Calculated properties

Na2Ga2O2SSe (Pm), -1% biaxial strain in the (001) plane by r2SCAN meta-GGA → a 5.591 Å, unit-cell parameter b 3.697 Å, lattice constant c 7.315 Å, D_calc 3.607 g cm⁻³, ⟨dNN⟩ 2.092 Å, minimum distance from Na to its nearest neighbors 2.336 Å
InGa2N3 (#44) by AM05 → mean atomic volume 12.8 Å^3/atom
CsK2F3 (P-3m1) by r2SCAN meta-GGA → electron effective mass 0.47 m_e
ScZrRuAu (#99) by DFT (PBEsol) → average DOS within approximately ±0.2 eV of the Fermi level 0.796 states/eV per atom, shear modulus (VRH average) 46.75 GPa, VRH Young's modulus 126.7 GPa, C11 222.5 GPa, C12 95.22 GPa, C13 124.1 GPa
BaSrH2N2 (Amm2) by HSE06 hybrid DFT (remark: doubtful: it includes the strain energy of another functional's geometry) → E_mix (ref. SrHN and BaHN, both Cmcm) 22.80 meV/atom
Co2Fe3 (C2/m) by MEAM (force field) (remark: without LO-TO splitting) → ω_max(Γ) 300 cm-1
Cd2Hg2SeS2Te (#6), -2% uniaxial strain along [010] by SevenNet-l3i5 (machine-learned potential) (remark: without LO-TO splitting) → ω_max(Γ) 244 cm-1
Cd2Mg4S5Se (#160) by DFT (PBEsol) → compression modulus 57 GPa